Simulation summary

r2SCAN run on CuGaAl [R-3m] finished: formation enthalpy = -0.15 eV/atom
r2SCAN run on calcite-type AlBO3 [R-3c, #167] finished: formation enthalpy = -2.96 eV/atom
r2SCAN run on triclinic ZnSc5Nb6O24 [P1, #1] finished: formation enthalpy = -3.14 eV/atom
r2SCAN run on HfZrNi2Ge2 [P-4m2] finished: formation enthalpy = -0.83 eV/atom
r2SCAN run on monoclinic TiSi2O6 [C2/c, #15] finished: formation enthalpy = -3.07 eV/atom
r2SCAN run on tetragonal NdMg12 [I4/mmm, #139] finished: formation enthalpy = -0.06 eV/atom
r2SCAN run on ScPd5Si [P4/mmm] finished: formation enthalpy = -0.84 eV/atom
r2SCAN+U+rVV10 run on rhombohedral MgV2F12 [R-3, #148] finished: formation enthalpy = -3.02 eV/atom